According to DD-r²SCAN, Pt on Si's site next to interstitial Li in diamond cubic Si (space group Fd-3m) (in its lowest form at each charge) (remark: the spin is unsure) has a transition level above valence band (+1/0) of 0.49 eV, a pressure coefficient of the transition level's height above the valence band (+1/0) of 3 meV/GPa and a pressure coefficient of the transition level's depth below the conduction band (+1/0) of -20 meV/GPa.

According to rev-vdW-DF2, solid Y(phen)(acac)3 (molecular crystal, space group P21/c, 4 formula units per primitive cell, hypothetical packing copied from the Er analogue) (remark: this method missed its lab check on differences between like compounds; this functional's sublimation energies depend on the pseudopotentials) has a static sublimation energy (no vibrations) of 192.5 kJ/mol, a sublimation enthalpy at 298 K (estimated as the static energy minus 2RT) of 187.6 kJ/mol, an energy to separate the crystal into unrelaxed molecules of 205.9 kJ/mol and an energy change of a free molecule on relaxing from its shape in the crystal of -13.4 kJ/mol.

According to r²SCAN+rVV10, the reaction HF(g) → HF(surface, split or whole) on reconstructed alpha-cristobalite SiO2(101) slab with NH2, 2.5 HF per nm² adsorbed (1.63 nm² surface cell) (remark: not checked against measurements; the surface is metastable, as it has a lower form) has a mean reaction energy (from zero up to this coverage) of -1.28 eV and a mean reaction energy (from 1.2 per nm² up to this coverage) of -1.39 eV.

According to DFT (r2SCAN), a chlorine-for-selenium substitution paired with an indium-for-zinc substitution in zinc-blende ZnSe (charge 0, Cs symmetry, atom: the defect's Cl, with 2 Zn and 1 In as neighbours) (remark: the structure may be metastable in r2SCAN) has a single-atom (Einstein) wavenumber (stiffest axis, with all other atoms held) of 238 cm-1, a single-atom (Einstein) wavenumber (middle axis, with all other atoms held) of 183 cm-1 and a single-atom (Einstein) wavenumber (softest axis, with all other atoms held) of 88 cm-1.

At the DFT (r2SCAN) level, an iron-for-boron substitution in cubic BAs (space group F-43m, no. 216) (energetically preferred configuration in each charge state) (remark: not checked against measurements) shows a relaxation volume (charge -1, Fermi level at the valence band top) of 14.2 Å³, a relaxation volume (charge -1, Fermi level at the conduction band bottom) of 15.3 Å³, a slope of the formation energy with tensile biaxial strain in the (001) plane (charge -1, Fermi level at the valence band top, minimum over orientations) of -204 meV/%, a slope of the formation energy with tensile biaxial strain in the (001) plane (charge -1, Fermi level at the valence band top, maximum over orientations) of -166 meV/%, a slope of the formation energy with tensile strain under uniaxial stress along [110] (charge -1, Fermi level at the valence band top, minimum over orientations) of -100 meV/% and a slope of the formation energy with tensile strain under uniaxial stress along [110] (charge -1, Fermi level at the valence band top, maximum over orientations) of -81 meV/%.

At the r²SCAN-D4/SMD//B3LYP-D4 level, the aqueous cleavage of the Si-O bond of Si(OH)3-OSn(OH)3 (a cluster model of a silicate of Sn) by H3PO4 (3 further explicit waters, etchant at 1 mol/L, associative path) (remark: this method missed its lab check; includes the metal's uptake of water; the metal may hold too few waters; forms with a further bridge, which can be much lower, were left out) shows a Gibbs energy of the fourth intermediate relative to the separated reactants (adduct, 25 °C) of -9.2 kJ/mol.

At the DFT-PBEsol level, polar Pca2₁ HfO2 containing La on 6.25% of cation sites together with compensating O-site vacancies on 1.56% of O sites (epitaxially strained to the (111) plane of the polar phase at -1% biaxial strain, in its own lowest-energy orientation, single Hf30La2O63 SQS) (remark: not checked against measurements) shows a shortest edge of the pseudocubic cell of 5.027 Å, a middle edge of the pseudocubic cell of 5.080 Å and a longest edge of the pseudocubic cell of 5.233 Å.

According to BEEF-vdW on rescaled rev-vdW-DF2 geometries, the Pd_Si defect in the topmost plane of the Si-terminated (111) surface of NiSi2 (remark: the same calculation in rev-vdW-DF2 missed its lab check on pure metals) has a substitution energy (Pd taken from solid Pd, Si returned to solid Si) of 0.40 eV and a segregation energy (from the like site 4.6 Å deep, negative if this site is favored) of 0.90 eV.

According to r²SCAN+rVV10, an N atom (in C2H5N; bonded to 2 C, and to 2 Co of the surface) of the adsorbed product of the step NMe2* → MeN=CH2* + H* (earlier: NMe2 is adsorbed alone) on bare Co(0001) slab (surface concentration Γ = 1.19 nm⁻²) (remark: the product may have lower forms) has a shortest bond length N-C of 1.39 Å, a longest bond length N-C of 1.46 Å, a shortest bond length N-Co (to the surface) of 1.95 Å, a longest bond length N-Co (to the surface) of 2.01 Å and a height above the adsorbate-free surface's top heavy atom of 1.7 Å.

According to PBEsol on r²SCAN+rVV10 geometries, a substrate-free (0001) slab of 6 cation planes cut from hexagonal La2O3 (space group P-3m1) (indexed on a 3.9 × 3.9 × 6.1 Å cell, 2×2 cell, bare, doped with 1 Si for La and 1 N for O per 53 Å² cell, dopants in the second cation layer) (remark: not checked against measurements) has a solution energy (taking up α-cristobalite and NH3 and giving off hexagonal La2O3 and H2O) of 3.020 eV per Si and a change on doping in the vacuum-level step (face near the dopants minus far face) of 0.35 eV.

According to PBEsol on HSE06 geometries, a carbon-for-oxygen substitution paired with a niobium-for-hafnium substitution in monoclinic HfO2 (space group P21/c, no. 14) (charge +2, spin 1/2, on the O site with 3 Hf at a mean 2.08 Å, about C1 symmetry, nucleus: Hf with 7 O at 2.02 to 2.24 Å, 3.1 Å from the atom with the most spin) has a net spin on the atom (in its Voronoi cell) of 0.012 electrons.

At the rev-vdW-DF2 level, the band of the Si-N stretch of NH bonded to Hf and Si (one mode per cell) at the reacting site after the step N-Hf(NH2)(NEtMe)2* + NH3 → N-Hf(NH2)2(NEtMe)* + HNEtMe (earlier: Hf(NEtMe)4 binds at N-H and loses NEtMe as HNEtMe, then NH3 replaces the grafted group's NEtMe with NH2, releasing HNEtMe) on (0001) surface of β-Si3N4 bearing 6.0 NH2 and 6.0 NH per square nanometer (cell area 1.5 nm²) (remark: such values missed their lab check in r2SCAN+rVV10; the product may have lower forms) shows a harmonic wavenumber of 859 cm-1.